Calculated properties

compound, space group, case, functional, remark, result
bond scission of adsorbed SiH2F2 that gives SiH2F* and F* on molybdenum (110), -, -, non-spin-polarized r2SCAN+rVV10//rev-vdW-DF2 in VASP, the same calculation in rev-vdW-DF2 missed its lab check; these minima needn't be the lowest, forward E_b with the local minimum just ahead of the TS on the path as initial state 0.544 eV; reverse activation energy relative to the adjacent product-side local minimum 0.538 eV
gas-phase reaction SnMe3(nBu) → SnHMe3 + C4H8, -, C4H8: 1-butene, transition-state theory on ωB97M-V//PBE0-D3(BJ), not checked against measurements, base-10 logarithm of the high-pressure limiting rate constant (in s⁻¹) at 200 °C -21.7; base-10 logarithm of the high-pressure limiting rate constant (in s⁻¹) at 300 °C -15.6; base-10 logarithm of the high-pressure limiting rate constant (in s⁻¹) at 400 °C -11.2
dissociative attachment process e + HNO3 → O⁻ + HONO in the gas phase, -, parent molecule: nitric acid, CCSD(T)//ωB97X-D3(BJ), not checked against measurements, minimum energy thermochemically required for the reaction at 0 K 1.64 eV
amorphous In-Ga-Zn oxide (In:Ga:Zn = 3:1:2), -, "Zn atom (bonded to 4 O at 1.90 to 2.07 Å), defect-free, quenched sample 7", r2SCAN with semicore states, such values missed their lab check; a learned potential made the glass, ⁶⁷Zn NMR quadrupolar coupling parameter C_Q 10.7 MHz
the gas-phase dissociative ionization e⁻ + MoCl4(NCMe) → MoCl3(NCMe)⁺ + Cl + 2 e⁻, -, NCMe: acetonitrile, PBE0-D3(BJ)//ωB97X-D3(BJ), not checked against measurements, minimum energy thermochemically required for the reaction at 0 K 10.30 eV
IGZO, No. 10, "V_Zn–W_In pair, Ga and Zn ordered in rows, charge +1, on the In site with 6 O at 2.17 to 2.23 Å, atom: W with 7 O at 1.82 to 2.39 Å, part of the defect", r2SCAN ΔSCF, "such values missed their lab check, which had only other elements; less sure, as charge may have moved towards the hole", W 4f core-level binding energy shift relative to substitutional W on the Ga site in charge state +3 -0.76 eV; final-state component of the W 4f CLS (vs. W_Ga with q = +3) -0.11 eV
"amorphous Si2N2O with 1.7 NH2/nm², 3.4 OH/nm² and 3.4 NH/nm²", -, "band of the N-H stretch of NH bonded to two Si (2 modes per cell), slab model with a cell area of 1.2 nm²", rev-vdW-DF2, "one small patch, and a learned potential made the glass", average length of the stretching bonds 1.025 Å
H interstitial in 5:1:3 (In:Ga:Zn) amorphous In-Ga-Zn oxide, -, "charge +1, hydroxyl O bonded to Ga at 1.96 Å and In at 2.27 and 2.30 Å, next O at 1.71 Å from H", DFT (r2SCAN), a learned potential made the glass; this method's wavenumbers just missed their lab check, harmonic O–H stretch wavenumber 2995 cm^-1; d(O–H) 1.001 Å; Bader net charge on hydrogen 0.62 e
W2N, I41/amd, "randomly placed Cl atoms on N sites, 12.0 per 100 lattice sites, or 36% of the N sites", LDA on PBEsol geometries, "the lattice partly rebuilt itself on relaxing; a cell changed shape, which a film might not allow; not fully relaxed", density of states at the Fermi level 0.49 states/(eV atom)
neutral complex [CrF(OH)2(H2O)3] in water, -, spin-3/2 octahedral complex, ωB97M-V/SMD//B3LYP-D4 with 12 explicit outer waters, -, intrinsic atomic orbital charge summed over the explicit outer waters -0.02 e
W-on-N defect at an inner N position in a single layer of WSi2N4 in vacuum, -, -, dielectric-dependent range-separated hybrid r2SCAN, such values missed their lab check, trap level E_t − E_v (2−/−) 3.27 eV; trap depth E_c − E_t (2−/−) -0.01 eV; (-1/-2) transition level referenced to vacuum -2.52 eV
amorphous hydrogenated silicon carbide (a-SiC:H) containing 42 at.% hydrogen (Si40C44H60 model), -, "reaction Si-H + NH3 → Si-NH2 + H2 of one molecule with one Si-H bond, single site chosen for low TS energy, bond length: 1.49 Å, attacked Si coordination: 1 H + 3 C, leaving H coordination: 1 Si", PBE0-D3(BJ) on r2SCAN+rVV10 geometries, the glass is a bond-switching model; the highest of 2 saddles, theoretical zone-centre energy gap of the cell at the reaction's saddle point 4.43 eV
amorphous SiO2 surface with OH at an areal density of 4.1 nm⁻², -, "C atom (in CH3; bonded to 3 H, and to Si of the surface) of reacted AlMe2(OiPr) (split into C4H10AlO (on O) and CH3 (on Si)), adsorbate coverage of 0.69 per nm²", PBEsol ΔSCF on r2SCAN+rVV10 geometries, "not checked against measurements; one small patch, and a learned potential made the glass; the surface is metastable, as it has a lower form; other products may be lower", shift in C 1s binding energy from that of C bonded to 3 H and Al in dimethylaluminum isopropoxide (DMAI) vapor 0.49 eV
zinc blende boron nitride, -, "C_B center, charge 0, spin 1/2, about C3v symmetry, nucleus: B with 4 N at 1.55 to 1.60 Å, 2.56 Å from the atom with the most spin, mean of 6 alike", hybrid DFT (HSE06), this charge is never the stable one, ¹¹B quadrupolar coupling constant C_Q 0.46 MHz; η_Q 0.43; integrated spin magnetization in the atom's Voronoi volume 0.009 electrons; s-projected spin magnetization within the atom's PAW sphere 0.001 electrons; integrated p spin density inside the atomic PAW sphere 0.005 electrons
gaseous TeOBr2, -, name: dibromooxotellurium, binary-encounter-Bethe (BEB) theory on Hartree-Fock orbitals with an ωB97M-V threshold, not checked against measurements, σ_max (total electron-impact ionization) 12.7 Å²; electron ionization (EI) cross-section peak energy 69 eV
silicon–hydrogen bond hydrolysis in SiH3-H by liquid water, -, "direct pathway with no adduct intermediate, in pure water, 3 extra water molecules treated explicitly", ωB97M-V/SMD//B3LYP-D4, this method missed its lab check, "reactant-complex free energy at 25 °C, referenced to the free reactants 17.2 kJ/mol; ΔG_TS relative to the free reactants at 25 °C (Si–O formed, Si–H broken, 4 H transferred) 130.1 kJ/mol; G(product complex) − G(separated reactants) at 25 °C -41.0 kJ/mol"